Computed values

When YAlSi (No. 187) is calculated with r2SCAN meta-GGA, the density ρ is 3.97 g/cm3, the crystal binding energy relative to isolated atoms is 4.79 eV atom⁻¹ and the N(E_F) is 0.124 per eV per atom.